crystal & case & functional & remark & result \\
\hline
a Ge dangling bond (backed by two Si and one Ge) near the interface of SiO2 on relaxed Si0.5Ge0.5(001) & 1.4 Å into the Si0.5Ge0.5 from interface 1, total charge +1, reaction: Ge-H → bare Ge + H in a nearby bond & HISS & one path at one site in one model; the same calculation in HSE06 missed its lab check & transition-state energy relative to the neutral passivated site and a hole at the valence-band top of Si0.5Ge0.5 2.25 eV; final-state energy vs. neutral passivated site plus a hole at E_V of Si0.5Ge0.5 1.61 eV \\
α-quartz SiO2(0001) with 9.7 geminal silanols per nm² after 9.7 OH per nm² were exchanged for F & one impact of a neutral 25 eV Ar atom, perpendicular incidence, target point 0.1 Å from the highest Si, line 0.91 Å from F lying 1.3 Å above the top and 0.10 Å from Si lying at the top, substrate at 0 K, depth zero at the host's highest atom and negative above it & r2SCAN molecular dynamics & the total energy wasn't well conserved; one trajectory, not a mean & E_kin,proj(t = 63.9 fs) 1.95 eV; E_kin,proj(t = 127.5 fs) 0.32 eV; E_kin,proj(t = 210.1 fs) 0.31 eV; E_kin,proj(t = 251.5 fs) 0.32 eV; E_kin,proj(t = 334.7 fs) 0.34 eV \\